DFT results

| Formula | Symmetry | System | Functional | Remark | Result |
|---|---|---|---|---|---|
| In2CTe | R3m, No. 160 | -1% biaxial strain in the (0001) plane | MACE-MPA-0 (machine-learned potential) | - | strain energy Es 1.468 meV atom⁻¹; mean in-plane normal stress in the tension-positive convention -0.947 GPa |
| ordered Rb2K0.5Na0.5AuO | P4/mmm, No. 123 | -4.5% biaxial strain in the (001) plane | GGA-PBEsol | - | unit cell dimension a 5.301 Å; c lattice constant 9.796 Å; mass density 5.006 g/cm³; average nearest-neighbour interatomic distance 2.723 Å; smallest first-neighbour distance of potassium 2.646 Å; longest K bond length in the first coordination shell 2.646 Å |
| 2H-silver indium oxide | P63/mmc, No. 194 | -3% biaxial strain in the (0001) plane, other dimensions held | GGA-PBE | doubtful | hole effective mass (harmonic mean over directions) 1.099 m₀ |
| CaMg3O8 | R-3 | - | HSE06@PBE | - | theoretical band gap Eg 5.66 eV |